{"formula": "PaRbOSe2", "sg": "P21/m", "xc": "HSE06", "computed bandgap [eV]": 3.11}
{"formula": "CaMoF6", "sg": "R-3", "xc": "r2SCAN+U", "effective mass of electrons [m_0]": 19.00}